DFT results

formula & space group & system & theory & density of states within about 0.2 eV of the Fermi energy [states/eV per atom] \\
\hline
Rh$_7$Sn$_3$ & No. 12 & -3% uniaxial deformation along [010] & WC & 0.680 \\